Computed values

We ran PET-OMat-S (machine-learned potential) on V5W3Pd4 [I4mm, #107] and found that its transverse wave speed c_T in a polycrystalline solid is 1.642 km/s and its elastic Debye temperature θ_D is 226.1 K. We ran HSE12s on Rb2LiTiCl6 [P-3m1, #164] and found that its m_h* (harmonic average over directions) is 3.303 mₑ and its largest local spin magnetic moment μ_spin is 0.877 Bohr magnetons. When Al substituting for Si in BaSi2 [P4332] (1 in 32) is calculated with HISS, the net spin magnetization integrated over the cell is 1 Bohr magnetons and the largest local spin magnetic moment μ_spin is 0.191 Bohr magnetons. We ran SevenNet-0 (machine-learned potential) on GdNi2Pd2In [Imm2, #44] and found that its G_H is 31.20 GPa, its E_VRH is 86.27 GPa, its maximum zone-centre vibrational frequency of the computational cell is 253.8 cm-1, its Hill-averaged Poisson ratio is 0.382, its aggregate compressional wave velocity V_P is 4.039 km/s and its transverse wave speed c_T in a polycrystalline solid is 1.763 km/s. When LiTa3O8 [P21/c] is calculated with GGA-PBEsol, the computed band gap E_g is 3.67 eV. When Ba2SrBr6 [P31m, #157] is calculated with LAK, the computed max. energy gap near E_F is 4.252 eV and the computed occupied-unoccupied gap is 4.252 eV. We ran r²SCAN on Hg6SeTe5 [P2] and found that its length of lattice vector a is 7.976 Å, its unit cell dimension b is 4.691 Å and its unit-cell parameter c is 10.31 Å. We ran r²SCAN on the HfTiGe4 (010) surface [Amm2, #38] (7.4 Å film) and found that its density of states N(E) averaged over approximately E_F ± 0.2 eV is 0.635 states/eV per atom. We ran r2SCAN+SOC on the (11-20) surface of SrCa2Zn2Si2 [R-3m] (10.4 Å film) (remark: doubtful: it includes the strain energy of another functional's geometry) and found that its surface formation energy is 0.97 J/m^2. We ran HSE on the Cd3HgS3Se (010) surface [Cm, #8] (8.4 Å film) and found that its computed band gap E_g is 2.38 eV. We ran r²SCAN on a thin (100)-oriented layer of SrZn2Al2 (about 8 Å thick (on the ordered crystal's own axes)) (remark: doubtful) and found that its density of states N(E) averaged over approximately E_F ± 0.2 eV is 0.431 states/eV per atom. When the WMnNi2 (100) surface [I4/mmm, #139] (5.3 Å film) is calculated with GGA-PBEsol, the surface formation energy is 2.94 J/m^2. When the Ca5Au4Ge (110) surface [P4/mmm, #123] (5.0 Å film) is calculated with HISS (remark: doubtful), the work function Φ is 2.68 eV. When the MnPtCuAl (110) surface [F-43m, #216] (10.6 Å film) is calculated with r²SCAN, the magnetization M is 1.06 μ_B/atom. When an Y_Zr center in ZrIrIn5 [P4/mmm, #123] (1 in 4) is calculated with HSE, the density of states N(E) averaged over approximately E_F ± 0.4 eV is 0.328 states/eV per atom. When Cs2Rb2TeSe [Imma] is calculated with SevenNet-0 (machine-learned potential), the G_H is 4.45 GPa, the E_VRH is 11.80 GPa, the maximum zone-centre vibrational frequency of the computational cell is 77.69 cm-1, the ΔH_mix relative to CsRbTe (P4/nmm) and CsRbSe (P4/nmm) is 7.071 meV per atom, the Hill-averaged Poisson ratio is 0.326 and the aggregate compressional wave velocity V_P is 2.247 km/s.